[MACE-MPA-0+D3(BJ) (machine-learned potential)] ScInGa2O6 in R3, rhombohedral, +3% biaxial strain in the (0001) plane: strain energy per atom = 21.54 meV/atom, mean in-plane normal stress in the tension-positive convention = 10.17 GPa